Mg15Te4Se11 in P21, No. 4, (101) slab; DFT-r2SCAN; specific surface energy: 0.44 J m⁻²
NaLiMgSiTe4 in I-4, No. 82, (211) slab; r2SCAN+rVV10; specific surface energy: 0.43 J m⁻²
Zn2Ge2Te5 in P-3m1, No. 164, (01-11) slab; r2SCAN+rVV10; specific surface energy: 0.35 J m⁻²
ScPt2Zn in Fm-3m, No. 225, (110) slab; DFT-r2SCAN; specific surface energy: 1.22 J m⁻²
Na2ZnF4 in Fd-3m, No. 227, (210) slab; DFT-r2SCAN; specific surface energy: 0.65 J m⁻²
yttrium gallium garnet (Y3Ga5O12), (100) slab; DFT-r2SCAN; specific surface energy: 1.70 J m⁻²
CsPt4Si4 in I4/m, (310) surface; DFT-r2SCAN; specific surface energy: 0.84 J m⁻²
TiTa3Re4 in R-3m, No. 166, (0001) slab; DFT-r2SCAN; specific surface energy: 3.69 J m⁻²
CuCoO2 in P42/mmc, No. 131, (101) slab; r2SCAN+U; specific surface energy: 1.07 J m⁻²
KSrRh3PtBi4 in P4/nmm, No. 129, (001) slab; r2SCAN+rVV10; specific surface energy: 0.42 J m⁻²
TaPd3 in Pmmn, No. 59, (021) slab; DFT-r2SCAN; specific surface energy: 2.25 J m⁻²
Cu2O in P21/m, (20-1) surface; r2SCAN+U+rVV10; specific surface energy: 0.94 J m⁻²